Computed values

## LaZnN in No. 131
MACE-MPA-0 (machine-learned potential) results
volume: 18 Å3/atom